Computed values

We ran PBEsol ΔSCF on r2SCAN+rVV10 geometries on a C atom (bonded to 3 H and O; one of 4 alike) of intact adsorbed Hf(OMe)4 on bare TiN (100) substrate (adsorbate coverage of 0.86 per nm²) (remark: not checked against measurements) and found that its core-level C 1s binding-energy shift (relative to C bonded to 3 H and O in gaseous Hf(OMe)4, after adding the adsorbate-free surface's work function) is -1.92 eV. When an In atom (bonded to 5 O; 3.89 Å from the defect) at interstitial H (charge -1; as H on metal; nearest metals Zn at 1.7 Å, In at 1.8 Å, Zn at 2.9 Å, Ga at 3.2 Å and In at 3.4 Å) in InGaZnO₄ quenched into the amorphous state at 270 K ps⁻¹ is calculated with HSE06 on r2SCAN geometries (remark: such values missed their lab check, which had only other elements; a learned potential made the glass; usually not the lowest form at this charge; includes a lasting rearrangement of the glass), the nuclear quadrupole interaction constant C_Q(¹¹⁵In) is 237 MHz. We ran harmonic transition-state theory on RPBE//rev-vdW-DF2 on the surface reaction Ta(CH₃O)₅(ad) → Ta(CH₃O)₄(ad) + CH₃O(ad) on Al-terminated Al₃Ta(110) after deposition of 17.2 Al atoms/nm² (supercell area of 1.86 nm²) (remark: the barrier may be too high, as the path starts above the reactants' lowest state; may be too fast, as any rise to the separated fragments isn't counted) and found that its base-10 logarithm of the forward reaction rate constant in s⁻¹ at 200 °C is -1.2, its base-10 logarithm of the forward reaction rate constant in s⁻¹ at 300 °C is 0.9, its base-10 logarithm of the forward reaction rate constant in s⁻¹ at 400 °C is 2.4 and its common logarithm of the reaction probability per molecule striking the surface from the gas at 300 °C is -19.5. When HCl adsorbed on a bare ZrN(100) slab (coverage 0.73 per nm², reacted: split into Cl (on Zr) and H (on Zr), 1 Cl-H bond opened) is calculated with RPBE (remark: the same calculation in r2SCAN+rVV10 missed its lab check; the program warned about an electronic state), the ΔE_ads, reactive, from the gas phase (exothermic < 0) is -2.04 eV. We ran one-shot HSE06 on r2SCAN+rVV10 orbitals and geometries on a free-standing (100) film of 6 cation layers cut from polar orthorhombic (Pca21) ZrO2 (polar axis c, at -1.5% biaxial strain, bare) (remark: this method missed its lab check; the k-mesh can miss a band edge) and found that its ionization energy from the bulk VBM averaged over both surfaces is 8.64 eV. When He at an interstitial site (Heᵢ) in copper (Fm-3m) (at the energy minimum of the migration path) is calculated with GGA-PBEsol (remark: this method missed its lab check), the principal value of the isotropic elastic dipole tensor, P (positive = expansive) is 10.6 eV. When a C atom (in a molecule with no bond to the surface; bonded to 2 O and C) of intact adsorbed acetic acid on β-Si₃N₄(0001) (6.0 NH₂/nm², 6.0 NH/nm²) (adsorbate coverage of 0.67 per nm²) is calculated with HSE06 ΔSCF on r2SCAN+rVV10 geometries (remark: its lab check passed, but had no case like this; less sure, as electrons probably drifted into a level that the hole pulls down), the EB(C 1s) (adsorbate-free surface E_vac = 0, calibrated to one experimental line) is 293.12 eV. When the aqueous-phase reaction of H₃PO₄ with SiH(SiH₃)₂-SiH₃ (Si cluster model) that breaks the Si-Si bond (reactants plus 3 explicit H2O, etchant conc. 1 M, direct non-adduct route) is calculated with ωB97M-V/SMD//B3LYP-D4 (remark: this method missed its lab check), the gas-phase electronic contribution to ΔG‡ at 25 °C is 54.9 kJ/mol, the ΔΔG‡_solv (continuum model, 25 °C) is 33.5 kJ/mol, the ΔZPVE term in ΔG‡ (25 °C) is -1.4 kJ/mol, the thermal enthalpy contribution to the Gibbs free energy of activation at 25 °C is -3.1 kJ/mol and the −TΔS‡ at 25 °C is 62.4 kJ/mol. We ran r2SCAN+rVV10 on r2SCAN geometries on an Cu atom dissolved interstitially in amorphous La₂Si₂O₇ (total charge -1, EF halfway between the band edges, sample mean over cells with the metal at each cell's lowest-energy site) (remark: not checked against measurements; a learned potential made the glass) and found that its solution energy relative to bulk Cu is 3.09 eV and its solution energy relative to an isolated Cu atom is -1.04 eV. When aqueous-phase [Cu(CH₂N₅)(OH)]− (linear, singlet, ligand bound by 1 ring N; ligand, in any protonation state: 5-aminotetrazolate) is calculated with B3LYP-D4/C-PCM with no outer waters, the oxygen–hydrogen bond length for the most positive hydrogen is 0.968 angstrom, the zero-point energy is 170.1 kJ/mol and the coordination number of copper is 2. We ran RPA+rSE@PBEsol//r2SCAN+rVV10 on SiH₄* on rutile SnO₂(110) fluorinated with 4.7 on-top and 4.7 bridging F per nm² (associative (non-dissociative) adsorption at 0.78 nm⁻²) (remark: not checked against measurements; probably bound too strongly, as single excitations are large; depends on the slab's thickness; at best metastable, as a reacted form is lower in r2SCAN+rVV10) and found that its adsorption energy, defined as E(adsorbate/surface) − E(surface) − E(free adsorbate) is -0.22 eV. When the reaction AlMe2* → AlMe* + Me* (further dissociation; following AlMe3 → AlMe2* + Me*; the grafted Al is bonded to four W of the surface) on bare W(110) surface (1.13 nm² supercell) is calculated with r2SCAN+rVV10 (remark: not checked against measurements), the reaction energy (ΔE_rxn) is -0.41 eV and the reaction energy to the product, at the best site found is -0.87 eV. When a C atom (bonded to 2 H, O and C) of intact adsorbed BuOH on Ru(0001), with a quarter layer of O in hcp hollows (2×2) (coverage 0.99 per nm²) is calculated with r2SCAN ΔSCF on r2SCAN+rVV10 geometries (remark: not checked against measurements), the core-level C 1s binding-energy shift (relative to C bonded to 2 H, O and C in gaseous BuOH, after adding the adsorbate-free surface's work function) is -0.69 eV, the initial-state part of the C 1s shift (relative to C bonded to 2 H, O and C in gaseous BuOH, after adding the adsorbate-free surface's work function) is 1.37 eV and the final-state (screening) part of the C 1s shift (relative to C bonded to 2 H, O and C in gaseous BuOH, after adding the adsorbate-free surface's work function) is -2.06 eV. When a short-circuited MoSi₂(110)/wurtzite AlN(0001)/MoSi₂(110) capacitor (8 cation planes thick, tetragonal MoSi2 strained to fit the film, abrupt single-domain model) is calculated with PBEsol on r2SCAN+rVV10 geometries (remark: not checked against measurements; an electrode reconstructed), the Ez in the film (+z along the out-of-plane polarization) is -0.3 MV/cm. We ran r²SCAN on a Ga atom (bonded to 5 O; to 4 O without the defect; 2.97 Å from the defect) at interstitial H (charge -1; as a hydroxyl; nearest metals Ga at 2.5 Å, Ga at 2.5 Å, Ga at 2.8 Å, Ga at 3.0 Å and Ga at 3.0 Å) in Ga₂O₃ in the amorphous state (remark: such values missed their lab check; a learned potential made the glass; metals trap two of the electrons, and in HSE06 such forms are almost never as stable as charge +1; includes a lasting rearrangement of the glass; the sign means little, as η is near 1) and found that its C_Q(⁷¹Ga) is -18.0 MHz and its EFG asymmetry parameter η is 0.97. We ran r²SCAN on silica (P3₁21) (low-quartz structure, tension ∥ [10-10], all other σij = 0) (remark: past the peak, where the crystal may have given way) and found that its elastic strain energy per atom under a tensile strain of 45% is 970.9 meV/atom. We ran ωB97M-V/SMD//B3LYP-D4 on the aqueous cleavage of the Si-Cl bond of Si(SiH3)3-Cl (a cluster model of silicon after a halogen's etch) by F⁻ (3 further explicit waters, etchant at 1 mol/L, associative path) (remark: this method missed its lab check; no saddle was found, so a constrained structure stands in for it) and found that its electronic energy of TS1 (Si–F bond formation) relative to the isolated reactants is -31.0 kJ/mol and its electronic energy of TS2 (Si-Cl bond cleavage) relative to the separated reactants is -38.7 kJ/mol. We ran HSE06 on r2SCAN geometries on an extra Na atom in hydrogenated amorphous carbon (a-C:H) with 36% H (charge 0, mean over cells' lowest sites) (remark: not checked against measurements; the glass is a bond-switching model) and found that its solution energy relative to an isolated Na atom is -0.28 eV. We ran HSE on F at the C position (F_C) in 3C-silicon carbide (F-43m) (3C polytype, charge +2, spin 1/2, about C3v symmetry, nucleus: Si with 1 F at 1.82 Å and 3 C at 1.83 Å, 3.54 Å from the atom with the most spin) (remark: probably depends on the cell's size) and found that its ∫(ρ↑ − ρ↓) dV over the atom's Voronoi cell is 0.035 electrons, its s contribution to the site's PAW-sphere spin magnetisation is 0.001 electrons, its integrated p spin density inside the atomic PAW sphere is 0.016 electrons and its integrated d spin density inside the atomic PAW sphere is 0.001 electrons. When the jump of one solute Mg atom into a neighboring Ta vacancy in Ta (Im-3m) (2.86 Å jump with fractional vector 0.5, 0.5, 0.5) is calculated with r2SCAN + a wind-force scattering model (remark: this method missed its lab check; its sign is often wrong in transition metals), the electron-wind parameter K = ρZ_wind for I ∥ jump vector, counted negative when the wind drives the atom along the electron flow is 50 micro-ohm cm. When Rh on Mo's site in free-standing monolayer 2H-MoS2 is calculated with HSE, the lowest-energy charge state for a mid-gap Fermi level is 0.00 e, the stable charge state, max. is 1 e and the minimum stable charge state is -1 e. We ran PBE0-D3(BJ)//ωB97X-D3(BJ) on the gas-phase electron-impact dissociative ionization e + Ta(OH)₃ → Ta(OH)₂⁺ + OH + 2e (remark: not checked against measurements; a ground state's spin is unsure) and found that its thermodynamic threshold energy at 0 K is 12.03 eV. We ran PBE0-D3(BJ)//ωB97X-D3(BJ) on the gas-phase protolysis RhCl3 + HI → RhCl2I + HCl (remark: the same calculation in ωB97M-V missed its lab check on transition metals' reaction enthalpies; a ground state's spin is unsure) and found that its molar reaction enthalpy ΔrH at T = 298 K is -72.9 kJ/mol. When the gas-phase dissociative ionization e⁻ + BH2(CO) → BH2 + CO⁺ + 2 e⁻ is calculated with CCSD(T)//ωB97X-D3(BJ) (remark: not checked against measurements), the thermodynamic threshold energy at 0 K is 16.09 eV.